First-principles data

hexagonal GaZnCu$_6$ in P$\bar{6}$m2, hexagonal by DFT (r2SCAN) → lattice constant a 5.136 Å, lattice constant c 4.205 Å